HSE06+D3 predicts that In₂TeSe (space group P3m1) (P3m1 atomic arrangement with 17% mixed pairs) has an energy relative to the P-6m2 order with 33% unlike pairs of 0.356 meV/atom.